DFT results

We ran DFT (r2SCAN) on the (11-20) surface of Hf3NbN4 [R-3m] (7.9 Å film) and found that its N(E) within ~0.2 eV of EF is 0.513 states/eV per atom. When a sheet of ZrTiSe2Te2 [Pm] (1 layer) is calculated with r2SCAN+D3(BJ) (remark: doubtful), the N(E) within ~0.2 eV of EF is 0.203 states/eV per atom. We ran r2SCAN+SOC on the (100) surface plane of PdTi5 [Cmmm, No. 65] (8.7 Å film) and found that its N(E) within ~0.2 eV of EF is 1.399 states/eV per atom. We ran PBEsol+SOC on AlCoRhZn [F-43m, No. 216] and found that its N(E) within ~0.2 eV of EF is 0.478 states/eV per atom. When the (111) surface of Cs2BiF6 [Fm-3m] (5.4 Å film) is calculated with DFT (LDA) (remark: doubtful: the average over energy may be far from the value at the Fermi level itself, and can even change the other way), the N(E) within ~0.2 eV of EF is 0.547 states/eV per atom. We ran DFT (LDA) on a (100) surface slab of AlCaGaZn2 (about 10 Å thick ({100} on the underlying tetragonal axes)) and found that its N(E) within ~0.2 eV of EF is 0.408 states/eV per atom. We ran DFT-PBEsol on the (110) surface plane of AgIn2Sc3 [P4/mmm, No. 123] (9.5 Å film) (remark: doubtful) and found that its N(E) within ~0.2 eV of EF is 1.016 states/eV per atom. We ran DFT (r2SCAN) on Cr8V [I4/mmm, No. 139] and found that its N(E) within ~0.2 eV of EF is 0.531 states/eV per atom. When the (110) surface of MgZr [P4/nmm] (10.8 Å film) is calculated with vdW-DF3-opt1, the N(E) within ~0.2 eV of EF is 1.144 states/eV per atom. When a (10-10) film of RhPdAs (about 11 Å thick (on the ordered crystal's own axes), with Pt for the outermost Pd) is calculated with HISS, the N(E) within ~0.2 eV of EF is 0.166 states/eV per atom. We ran v2-sregTM on Ru2Ir [P-3m1] and found that its N(E) within ~0.2 eV of EF is 0.859 states/eV per atom. We ran DFT (LDA) on a (001) film of SrMgZn (about 8 Å thick (on the ordered crystal's own axes), with Ba for the outermost Sr) and found that its N(E) within ~0.2 eV of EF is 0.788 states/eV per atom. We ran DFT-PBEsol on MoO5V [Cm, No. 8] and found that its N(E) within ~0.2 eV of EF is 0.189 states/eV per atom, its polycrystalline shear modulus in the Voigt-Reuss-Hill approximation is 56.66 GPa, its Hill-averaged Young's modulus is 142.8 GPa, its Poisson's ratio (Hill) is 0.260, its polycrystalline P-wave velocity is 6.192 km s⁻¹ and its vt (polycrystal) is 3.526 km s⁻¹. When Cu8Sn [I4/mmm] is calculated with DFT-PBEsol (remark: doubtful), the N(E) within ~0.2 eV of EF is 0.277 states/eV per atom. When the (10-10) surface plane of AlCr2 [P-3m1, No. 164] (7.0 Å film) is calculated with HISS, the N(E) within ~0.2 eV of EF is 0.584 states/eV per atom. We ran DFT (r2SCAN) on the (11-20) surface plane of CoNiRu2 [R-3m, No. 166] (3.9 Å film) and found that its N(E) within ~0.2 eV of EF is 1.097 states/eV per atom, its spin polarization near EF is -29.13 % and its maximum site-projected spin moment is 2.103 μ_B.